Simulation summary

Crystal & Symmetry & Functional & Result \\
\hline
tetragonal BrIInRb & P4/mmm & r²SCAN+rVV10 & electric field gradient (EFG) V$_{zz}$ at bromine nuclei -7.36 ×10²¹ V/m²; EFG asymmetry parameter η at the Br site 0.00; size of the Br NMR quadrupolar coupling C$_Q$ 54.9 MHz; maximum bromine nuclear quadrupole resonance (NQR) frequency 27.5 MHz \\
rhombohedral AuCu$_2$Sn$_4$ & R$\bar{3}$m & r²SCAN & ε′(633 nm) -24; imaginary permittivity ε″ at 633 nm 28 \\
MgTiPdAu & F-43m & r²SCAN & λ$_{dip}$ (reflectance) 530 nm; dip reflectance 39 % \\
Sr3CuZn3 & C2/m & r²SCAN & formation enthalpy -0.2 eV per atom \\